hexagonal Co in P63/mmc, #194, isolated 0.79 nm thick (0001) slab, slab of 4 atomic layers, ordered Cl adlayer (9.6 atoms/nm²) on the top surface by r2SCAN on rescaled PBEsol geometries (remark: not checked against measurements; the adsorbed atoms are so close that they probably repel and overlap) → chlorine adsorption energy ΔE_ads per adatom (referenced to ½ Cl2, negative if favorable, without zero-point correction) -1.10 eV
tetragonal niobium arsenide NbAs in I41md, #109, isolated 0.69 nm thick (100) slab, slab of 4 atomic layers, ordered Cl adlayer (2.4 atoms/nm²) on the top surface by PBEsol on rescaled r2SCAN geometries (remark: not checked against measurements) → chlorine adsorption energy ΔE_ads per adatom (referenced to ½ Cl2, negative if favorable, without zero-point correction) -3.85 eV